(001) CuO4Sr surface (P-1, No. 2), 6.1 Å slab
functional: HISS
remark: doubtful
E_vac − E_F: 5.47 eV

(110) ScY2Zn surface (P4mm, No. 99), 7.3 Å slab
functional: r²SCAN+SOC
E_vac − E_F: 3.06 eV

(100) AuPSr surface (Immm, No. 71), 6.4 Å slab
functional: SOGGA
E_vac − E_F: 3.51 eV

AuPd2InSn2, (10-10) film, about 12 Å thick (on the ordered crystal's own axes)
functional: DFT-r2SCAN
E_vac − E_F: 4.37 eV

(100) CaFeNiSi2 surface (I-4m2, No. 119), 9.7 Å slab
functional: DFT-PBEsol
E_vac − E_F: 4.07 eV

(110) Nb5S2 surface (I4/mmm, No. 139), 11.8 Å slab
functional: r²SCAN+rVV10
E_vac − E_F: 4.17 eV

(110) Al3CoNiRh surface (P4mm, No. 99), 6.2 Å slab
functional: DFT-r2SCAN
remark: doubtful
E_vac − E_F: 4.85 eV

(001) copper diphosphide surface (P2_1/c, No. 14), 6.9 Å slab
functional: DFT-r2SCAN
remark: doubtful
E_vac − E_F: 5.34 eV

(001) AuSbSn surface (P2_13, No. 198), 13.3 Å slab
functional: DFT-HSE06
E_vac − E_F: 4.42 eV

TiPd2Sn, (110) film, about 9 Å thick, with Pt for the outermost Pd
functional: DFT-PBEsol
E_vac − E_F: 4.43 eV

Cu4Al, (110) film, about 12 Å thick ({210} on the underlying cubic axes), with Ni for the outermost Cu
functional: DFT-HSE06
E_vac − E_F: 4.40 eV

(11-20) MoTa3W2 surface (P3m1, No. 156), 4.6 Å slab
functional: DFT-PBEsol
E_vac − E_F: 4.69 eV